First-principles data

At the r2SCAN+rVV10 level, triclinic C₁₆H₁₄IN₃O₂ in P1 shows a shear modulus of elasticity of 4.6 GPa, a modulus of elasticity in tension of 12.5 GPa, a Poisson's ratio (μ) of 0.34, a density ρ of 1.84 g/cm^3, a bulk modulus B of 12.0 GPa and a universal anisotropy index (5G_V/G_R + K_V/K_R − 6) of 4.5.